Task: estimate the r²SCAN+rVV10 result for Co2ZrSi2 (space group No. 139) (at 20 GPa).
Answer: mean density of states in a window of roughly ±0.2 eV centred on EF 0.372 states/eV per atom

Q: What does revTPSS give for Heusler TiNi2Sn?
A: The mean density of states in a window of roughly ±0.2 eV centred on EF is 0.635 states/eV per atom and the average Fermi velocity is 3.213 10⁵ m/s.

Task: estimate the PBE+D3(BJ) result for rhombohedral Sb (+0.5% uniaxial strain along [1-100]) (remark: doubtful).
Answer: mean density of states in a window of roughly ±0.2 eV centred on EF 0.090 states/eV per atom

Task: estimate the SCAN result for TiCu2Al (space group No. 10) (on the lattice of NiCu2Al).
Answer: mean density of states in a window of roughly ±0.2 eV centred on EF 0.634 states/eV per atom

Task: estimate the PBE result for Rh (space group Fm-3m).
Answer: mean density of states in a window of roughly ±0.2 eV centred on EF 1.374 states/eV per atom and average Fermi velocity 5.817 10⁵ m/s

Task: estimate the PBEsol result for face-centered cubic Ba.
Answer: mean density of states in a window of roughly ±0.2 eV centred on EF 1.665 states/eV per atom, average Fermi velocity 2.806 10⁵ m/s, orientationally averaged unscreened plasma frequency 2.940 eV and orientation-averaged ρλ product 19.80 10⁻¹⁶ Ω m²

Task: estimate the r2SCAN result for rutile-type IrO2 (at 3 GPa).
Answer: mean density of states in a window of roughly ±0.2 eV centred on EF 0.470 states/eV per atom, orientationally averaged unscreened plasma frequency 3.940 eV, unscreened plasma energy in the basal plane 4.266 eV, ωp ∥ c 3.188 eV, orientation-averaged ρλ product 11.99 10⁻¹⁶ Ω m² and in-plane ρλ product 10.65 10⁻¹⁶ Ω m²

Q: What does vdW-DF-cx give for HfNbTiN3 (space group No. 107) (on the lattice of HfZrTiN3)?
A: The mean density of states in a window of roughly ±0.2 eV centred on EF is 0.355 states/eV per atom.

Q: What does LDA give for AgAl3 (space group No. 187)?
A: The mean density of states in a window of roughly ±0.2 eV centred on EF is 0.308 states/eV per atom and the average Fermi velocity is 10.75 10⁵ m/s.

Task: estimate the PBEsol result for LaCuAs2 (space group No. 129).
Answer: mean density of states in a window of roughly ±0.2 eV centred on EF 0.259 states/eV per atom

Task: estimate the revPBE result for CsCl-type AuZn.
Answer: mean density of states in a window of roughly ±0.2 eV centred on EF 0.244 states/eV per atom and average Fermi velocity 15.20 10⁵ m/s

Q: What does AM05 give for TaNb2N3 (space group No. 189) (remark: doubtful)?
A: The mean density of states in a window of roughly ±0.2 eV centred on EF is 0.084 states/eV per atom.

Q: What does r2SCAN give for PtNiSi4 (space group R-3m)?
A: The mean density of states in a window of roughly ±0.2 eV centred on EF is 0.307 states/eV per atom.

Q: What does r2SCAN give for Ag2InSn (space group P4/mmm)?
A: The mean density of states in a window of roughly ±0.2 eV centred on EF is 0.317 states/eV per atom, the average Fermi velocity is 11.92 10⁵ m/s, the orientationally averaged unscreened plasma frequency is 8.489 eV, the unscreened plasma energy in the basal plane is 8.720 eV, the ωp ∥ c is 8.008 eV and the orientation-averaged ρλ product is 9.492 10⁻¹⁶ Ω m².

Q: What does PBE give for Ti2Ag (space group I4/mmm)?
A: The mean density of states in a window of roughly ±0.2 eV centred on EF is 0.762 states/eV per atom and the average Fermi velocity is 3.140 10⁵ m/s.

Q: What does optB86b-vdW give for Ta2RhAl5 (space group No. 123) (on the lattice of W2RhAl5)?
A: The mean density of states in a window of roughly ±0.2 eV centred on EF is 0.537 states/eV per atom.